DFT results

crystal  system  method  remark  result
reaction NiCl2* → NiCl* + Cl* on Ni-terminated δ-Ni2Si(100) (axes b < a < c) precovered with 5.7 Cl per nm²  1.05 nm² surface supercell  harmonic transition-state theory on rev-vdW-DF2  this method missed its lab check on clean surfaces' barriers; an adsorbed state may be short-lived; the saddle has no imaginary mode on a rigid slab  log10 of the backward rate constant in s⁻¹ (300 °C, per site at unit coverages) 5.2
surface reaction SiH$_{3}$Cl* → SiH$_{2}$Cl* + H* over CoSi(100) (Co/Si termination) at an iPr-dad coverage of 0.6 per nm²  1.56 nm² cell, iPr-dad: 1,4-diisopropyl-1,4-diazabutadiene  harmonic transition-state theory on r2SCAN+rVV10//rev-vdW-DF2  the same calculation in rev-vdW-DF2 missed its lab check on clean surfaces' barriers; the slab's lower magnetic state isn't used  log10 of the backward rate constant in s⁻¹ (300 °C, per site at unit coverages) 6.0; log10 of the reaction probability per collision from the gas (300 °C, if the layer doesn't block it) 0.0
fragmentation of adsorbed Mo(C$_{6}$H$_{6}$) into one Mo adatom and adsorbed C$_{6}$H$_{6}$ on Mo(321) already carrying 16.2 O adatoms per square nanometer  1.11 nm² surface supercell  harmonic transition-state theory on rev-vdW-DF2  this method missed its lab check on clean surfaces' barriers; the surface itself rearranges; the layer rearranges into a higher form than its reference, and a lower one may exist; a lower path may have been missed; only an estimate, as no saddle converged  log10 of the backward rate constant in s⁻¹ (300 °C, per site at unit coverages) 12.9
surface reaction Si$_{3}$H$_{8}$(a) → SiH$_{3}$SiH$_{2}$(a) + SiH$_{3}$(a) on Si-terminated NbSi$_{2}$(10-12) with I preadsorbed at 5.2 atoms nm⁻²  1.53 nm² surface supercell  harmonic transition-state theory on optB88-vdW//rev-vdW-DF2  the same calculation in rev-vdW-DF2 missed its lab check on clean surfaces' barriers; the layer rearranges into a higher form than its reference, and a lower one may exist; an adsorbed state may be short-lived; DFT didn't follow the whole path  log10 of the backward rate constant in s⁻¹ (300 °C, per site at unit coverages) -3.6
loss of SiH$_{3}$ from adsorbed Si$_{3}$H$_{8}$, giving SiH$_{3}$SiH$_{2}$* and SiH$_{3}$*, on Si-terminated CoSi$_{2}$(111) already carrying 3.6 CO per nm²  1.12 nm² surface supercell  harmonic transition-state theory on rev-vdW-DF2  this method missed its lab check on clean surfaces' barriers; an adsorbed state may be short-lived  log10 of the backward rate constant in s⁻¹ (300 °C, per site at unit coverages) -2.8
reaction Si2H6* → 2 SiH3* on Ru/Si-terminated CsCl-type RuSi(110) precovered with 3.1 PF3 per nm²  0.97 nm² surface supercell  harmonic transition-state theory on RPBE//rev-vdW-DF2  the barrier may be too low, as DFT didn't follow the whole path  log10 of the backward rate constant in s⁻¹ (300 °C, per site at unit coverages) -0.5; log10 of the reaction probability per collision from the gas (300 °C, if the layer doesn't block it) -8.7
elementary reaction SiCl$_{4}$* → SiCl$_{3}$* + Cl* on Si-terminated WSi$_{2}$(112) (tetragonal phase) at a preadsorbed Si coverage of 14.5 nm⁻²  1.24 nm² surface supercell  harmonic transition-state theory on r2SCAN+rVV10//rev-vdW-DF2  the same calculation in rev-vdW-DF2 missed its lab check on clean surfaces' barriers; the surface itself rearranges; the search may have missed a lower arrangement of the layer; the saddle is mainly another motion than the bond's breaking  log10 of the backward rate constant in s⁻¹ (300 °C, per site at unit coverages) -6.9
elementary step SiH$_{3}$CH$_{3}$* → SiH$_{2}$CH$_{3}$* + H* on the Si termination of tetragonal MoSi$_{2}$(112) at 16.9 nm⁻² F precoverage  1.24 nm² surface supercell  harmonic transition-state theory on r2SCAN+rVV10//rev-vdW-DF2  the same calculation in rev-vdW-DF2 missed its lab check on clean surfaces' barriers; the surface itself rearranges; the layer rearranges into a higher form than its reference, and a lower one may exist; an adsorbed state may be short-lived; the layer has a lower arrangement that the search missed; may include a further rebuilding of the surface; only an estimate, as no saddle converged  log10 of the backward rate constant in s⁻¹ (300 °C, per site at unit coverages) 3.5
the reaction SiH3CH3* → CH3* + SiH3* on Si-terminated IrSi(011) (axes b < a < c) precovered with 8.9 CH3 per nm²  1.57 nm² cell  harmonic transition-state theory on RPBE//rev-vdW-DF2  the layer has a lower arrangement that the search missed; the barrier may be too high, as the path starts above the reactants' lowest state; counts from the reactant's rearranged layer; the top may be too high, as its layer is in a higher form than the reactant's; the barrier may be too low, as DFT didn't follow the whole path  log10 of the backward rate constant in s⁻¹ (300 °C, per site at unit coverages) 0.2; log10 of the reaction probability per collision from the gas (300 °C, if the layer doesn't block it) -34.7
loss of one O atom from adsorbed MoOCl$_{3}$ to the surface, forming MoCl$_{3}$* and O*, on Si-terminated Mo$_{5}$Si$_{3}$(110)  -  harmonic transition-state theory on rev-vdW-DF2  this method missed its lab check on barriers; the barrier may be far too high, as the path may not begin at the reactant's lowest pose  log10 of the backward rate constant in s⁻¹ (300 °C, per site at unit coverages) -3.6; log10 of the reaction probability per collision from the gas (300 °C) 0.0
the reaction AlCl2* → AlCl* + Cl* on Al/Co-terminated CoAl(110) precovered with 5.5 P per nm²  0.91 nm² cell  harmonic transition-state theory on rev-vdW-DF2  this method missed its lab check on clean surfaces' barriers; the saddle has no imaginary mode on a rigid slab; the surface itself rearranges  log10 of the backward rate constant in s⁻¹ (300 °C, per site at unit coverages) 10.8
the reaction O2* → 2 O* on Ir(211) precovered with 1.6 (EtCp) per nm²  1.82 nm² cell  harmonic transition-state theory on r2SCAN+rVV10//rev-vdW-DF2  the same calculation in rev-vdW-DF2 missed its lab check on clean surfaces' barriers; no saddle was found on the path; may be too fast, as any rise to the separated fragments isn't counted  log10 of the backward rate constant in s⁻¹ (300 °C, per site at unit coverages) -11.7
reaction CpH* → (Cp)* + H* on Al/Cu-terminated θ-CuAl2(101)  -  harmonic transition-state theory on RPBE//rev-vdW-DF2  -  log10 of the backward rate constant in s⁻¹ (300 °C, per site at unit coverages) 6.7; log10 of the reaction probability per collision from the gas (300 °C) -8.8
reaction Ru(C6H6)(chd)* → Ru(C6H6)* + chd* on Al/Ru-terminated RuAl(110)  chd: 1,3-cyclohexadiene  harmonic transition-state theory on RPBE//rev-vdW-DF2  the path may rise further; only an estimate, as no saddle converged  log10 of the backward rate constant in s⁻¹ (300 °C, per site at unit coverages) -19.6; log10 of the reaction probability per collision from the gas (300 °C) -23.9
H$_{2}$(ads) → 2 H(ads) on Al/Ni-terminated NiAl(110), H precoverage 14.9 nm⁻²  0.94 nm² surface supercell  harmonic transition-state theory on rev-vdW-DF2  this method missed its lab check on clean surfaces' barriers; the layer rearranges into a higher form than its reference, and a lower one may exist; DFT didn't follow the whole path  log10 of the backward rate constant in s⁻¹ (300 °C, per site at unit coverages) 8.7
dissociation of adsorbed SiI$_{3}$OCH$_{3}$ into adsorbed SiI$_{2}$OCH$_{3}$ and adsorbed I on the Si-terminated (021) surface of ZrSi$_{2}$ (c < a < b setting)  -  harmonic transition-state theory on RPBE//rev-vdW-DF2  -  log10 of the backward rate constant in s⁻¹ (300 °C, per site at unit coverages) -2.1; log10 of the reaction probability per collision from the gas (300 °C) -9.8